Computed values

silicon tetrafluoride (I-43m)
functional: r2SCAN meta-GGA
net magnetic moment μ: 0.00 μB/atom

Na6OTe2 (P-3m1)
functional: r2SCAN+rVV10
net magnetic moment μ: 0.00 μB/atom

As2 K1 (C2/m)
functional: r2SCAN meta-GGA
net magnetic moment μ: 0.00 μB/atom

silicon diselenide (Ibam)
functional: r2SCAN meta-GGA
net magnetic moment μ: 0.00 μB/atom

Ruddlesden-Popper SrLa$_{2}$Al$_{2}$O$_{7}$ (I4/mmm)
functional: DFT (PBEsol)
net magnetic moment μ: 0.00 μB/atom

H4 Mg3 O5 (P-3m1)
functional: r2SCAN+rVV10
net magnetic moment μ: 0.00 μB/atom

Cs2 F5 V1 (Pnma)
functional: r2SCAN+U
net magnetic moment μ: 0.00 μB/atom

Cr3 N1 Pd1 (P-4m2)
functional: r2SCAN meta-GGA
net magnetic moment μ: 0.00 μB/atom

As2Se5 (P21/c)
functional: r2SCAN meta-GGA
net magnetic moment μ: 0.00 μB/atom

monoclinic lithium zirconate
functional: HSE06 hybrid DFT
net magnetic moment μ: 0.00 μB/atom

Al1 C3 Nb4 (P6$_{3}$/mmc)
functional: r2SCAN meta-GGA
net magnetic moment μ: 0.00 μB/atom

Ba1 N2 Th1 (R-3m)
functional: r2SCAN meta-GGA
net magnetic moment μ: 0.00 μB/atom

Ag1 Al1 O8 S2 (C2/m)
functional: r2SCAN+rVV10
net magnetic moment μ: 0.00 μB/atom

1T-zirconium disulfide
functional: r2SCAN meta-GGA
net magnetic moment μ: 0.00 μB/atom

Cu4 Sc1 Sn1 (F-43m)
functional: r2SCAN meta-GGA
net magnetic moment μ: 0.00 μB/atom

Cr1 Ni2 S4 (Imma)
functional: r2SCAN meta-GGA
net magnetic moment μ: 0.30 μB/atom